DFT results

* a-InGaZnO$_4$ at a low density of 5.24 g/cm³, Zn atom (bonded to 5 O; 3.41 Å from the defect) at an O vacancy (charge +2; the missing O was bonded to 1 In, 1 Ga and 2 Zn; nearest metals In at 2.3 Å, Zn at 2.4 Å, Zn at 2.5 Å, Ga at 2.8 Å and Zn at 3.4 Å): r²SCAN (remark: such values missed their lab check; a learned potential made the glass; the sign means little, as η is near 1) quadrupole coupling C_Q of ⁶⁷Zn 17.9 MHz, field-gradient asymmetry η 0.92
* low quartz (O$_2$Si), C$_{Si}$-Mg$_{Si}$, charge -2, C1 symmetry, local vibrational mode: the highest of 4, mainly a stretch of O-C: r²SCAN (remark: its lab check passed, but had no case like this) isotope shift of the harmonic wavenumber (¹³C in place of ¹²C at the defect's C) -29.3 cm-1, isotope shift of the harmonic wavenumber (¹⁸O in place of ¹⁶O at an O 1.27 Å from the defect's C) -28.7 cm-1
* Ir(111) with 3.9 O per nm² on its terrace, etch step *IrO2 + *O → IrO3(g) (the Ir is an adatom, and takes O from the terrace), 1.02 nm² cell: r2SCAN+rVV10 (remark: the open-shell product is less sure) zero-point correction to the reaction energy (to the separated products) -0.05 eV
* I-precovered Rh(111) (6.0 I per nm²) with adsorbed HCl, cell cross-section 1.01 nm^2: r2SCAN+rVV10//rev-vdW-DF2 (remark: the same calculation in rev-vdW-DF2 missed its lab check on clean surfaces; the slab's lower magnetic state isn't used; it binds differently on the clean surface) change in adsorption energy from the clean surface (positive if weaker) 0.00 eV
* amorphous Ga$_2$O$_3$, O atom (neighbours Ga at 1.78 Å (which has 4 O), Ga at 1.82 Å (4 O); 2.53 Å from the defect) at interstitial H (charge -1; as H on metal; nearest metals Ga at 1.6 Å, Ga at 2.2 Å, Ga at 2.5 Å, Ga at 2.6 Å and Ga at 3.2 Å): r²SCAN (remark: not checked against measurements; a learned potential made the glass; usually not the lowest form at this charge; includes a lasting rearrangement of the glass; without the cell's charged background, about 0.2 eV higher per unit of positive charge; with the core hole its sign may differ) initial-state O 1s binding-energy shift (relative to its element's mean in the defect-free film) -0.95 eV, initial-state O 1s binding-energy shift (relative to the same atom without the defect) -1.20 eV
* loss of one Cl atom from adsorbed AlH$_2$Cl to the Ru(0001) surface, leaving AlH$_2$* and Cl*: rev-vdW-DF2 (remark: this method missed its lab check; the saddle is mainly another motion than the bond's breaking) activation barrier from the adsorbed reactant 0.69 eV, energy of the transition state relative to the gas-phase reactant -2.90 eV
* H$_3$O⁺-promoted hydrolysis of the Ge–O bond of the SiGe oxide model cluster Ge(OH)$_2$F-OSiH$_3$ in water, 3 added explicit waters, c(etchant) = 1 mol/L, along the associative path: r2SCAN-D4/SMD//B3LYP-D4 (remark: this method missed its lab check; probably too high, as the hydronium must stay beside the bond) Gibbs energy of the reactant complex relative to the separated reactants (25 °C) 25.5 kJ/mol, Gibbs energy of the first transition state relative to the separated reactants (Ge-O forms, 25 °C) 41.6 kJ/mol, Gibbs energy of the first intermediate relative to the separated reactants (adduct, 25 °C) 23.7 kJ/mol, Gibbs energy of the second transition state relative to the separated reactants (2 H transfers, 25 °C) 35.8 kJ/mol, Gibbs energy of the second intermediate relative to the separated reactants (adduct, 25 °C) 39.1 kJ/mol, Gibbs energy of the third transition state relative to the separated reactants (Ge-O breaks, 25 °C) 47.7 kJ/mol
* CH$_3$NH* → CH$_3$N* + H* on the Si/Ti-terminated C54-TiSi$_2$(131) surface (lattice parameters a < b < c): rev-vdW-DF2 N-H distance in the transition state (breaking bond) 1.36 Å, magnitude of the transition state's imaginary frequency (rigid slab) 1191 cm-1, net Bader charge on the adsorbate in the transition state -1.20 e, zero-point correction to the forward barrier -0.19 eV
* F adatom on Mo(110) precovered with 10.7 F atoms per nm², cell cross-section 1.12 nm^2: r2SCAN+rVV10//rev-vdW-DF2 (remark: the same calculation in rev-vdW-DF2 missed its lab check on clean surfaces; the layer rearranges into a higher form than its reference, and a lower one may exist; the layer has a lower arrangement that the search missed) adsorption energy (negative if bound) -4.95 eV, change in adsorption energy from the clean surface (positive if weaker) 0.20 eV
* amorphous oxide with a metal composition of In:Ga:Zn = 2:1:3, O atom (bonded to 1 In and 3 Zn at 1.97 to 2.14 Å), quenched structure 1, no defects: r2SCAN with semicore states (remark: such values missed their lab check; a learned potential made the glass) quadrupole coupling C_Q of ¹⁷O -2.49 MHz
* baddeleyite-type HfO$_2$, Si$_{Hf}$-O$_{i}$, charge +1, at a 3-fold site of O, C1 symmetry, atom: the defect's Si, with 6 O as neighbours: r²SCAN on-site force constant (stiffest axis, with all other atoms held) 34.8 eV/Å², on-site force constant (middle axis, with all other atoms held) 20.6 eV/Å², on-site force constant (softest axis, with all other atoms held) 18.4 eV/Å²
* La/Nb co-doped orthorhombic Pbcn HfO$_2$ with 3.12% La and 3.12% Nb on the cation sites, cell and ions relaxed to zero stress, single Hf$_{30}$LaNbO$_{64}$ SQS cell: r²SCAN (remark: not checked against measurements) shortest edge of the pseudocubic cell 4.926 Å, middle edge of the pseudocubic cell 5.233 Å, longest edge of the pseudocubic cell 5.747 Å
* H-terminated Si(100)-(2×1), one H per dimer atom, after substituting Br for 1.7 H per nm², 1.18 nm^2 surface supercell: r2SCAN+rVV10 (remark: this method missed its lab check on level shifts) shift of the vacuum level from the unmodified surface (against the potential deep in the slab) 0.39 eV
* the gas-phase dissociative electron attachment e⁻ + Ir(dmae)2 → Ir(dmae) + dmae⁻, dmae: 2-dimethylaminoethoxo: r2SCAN-D4//ωB97X-D3(BJ) (remark: not checked against measurements) thermochemical threshold energy at 0 K 4.08 eV
* the reaction Ti(CH3CH(CH3)O)4(NH)* → Ti(CH3CH(CH3)OH)(CH3CH(CH3)O)3N* on N/Ti-terminated TiN(100): rev-vdW-DF2 (remark: this method missed its lab check) activation barrier from the adsorbed reactant 1.38 eV
* Al(MeCp)(CH3)2 adsorbed on Al/Sc-terminated Al3Sc(111): detailed balance with unit sticking on rev-vdW-DF2 (remark: this method missed its lab check on binding energies; some starts fell apart, so it may be short-lived) log10 of the desorption rate constant in s⁻¹ (200 °C) 2.8, log10 of the desorption rate constant in s⁻¹ (300 °C) 5.6, log10 of the desorption rate constant in s⁻¹ (400 °C) 7.5